Calculated properties

PBEsol gives Co3 Fe4 Ni1 in No. 65 (-1% (001) biaxial strain) a near-Fermi-level density of states (DOS, window half-width ≈ 0.2 eV) of 1.017 states/eV per atom, a DOS spin polarization near E_F of -71.01 % and a maximum site-projected spin moment of 2.661 μB.
revPBE gives B1 scandium monosulfide a near-Fermi-level density of states (DOS, window half-width ≈ 0.2 eV) of 0.542 states/eV per atom and an average Fermi velocity of 7.141 10⁵ m/s.
r²SCAN gives ordered Ru₂Ge₀.₅Si₀.₅ in No. 187 a near-Fermi-level density of states (DOS, window half-width ≈ 0.2 eV) of 0.870 states/eV per atom, a DOS spin polarization near E_F of -48.40 % and a maximum site-projected spin moment of 1.141 μB.
PBE+D3(BJ) predicts that ordered Hf₀.₅Ti₀.₅Se₂ in No. 12 (-2.25% equibiaxial strain in (001), other strain components zero) has a near-Fermi-level density of states (DOS, window half-width ≈ 0.2 eV) of 0.224 states/eV per atom, an energy relative to the unstrained structure of 7.623 meV atom⁻¹ and an average of the two in-plane principal stresses (tension taken as positive) of -2.433 GPa.